alpha-Al2O3 (space group R-3c), interstitial Pt, charge -1, spin 1/2, about C1 symmetry, nucleus: Pt with 3 O at 2.15 to 2.24 Å and 4 Al at 2.29 to 2.31 Å, part of the defect and with the most spin
functional: r²SCAN on HSE06 geometries
remark: this charge is never the stable one
net spin on the atom (in its Voronoi cell): 0.213 electrons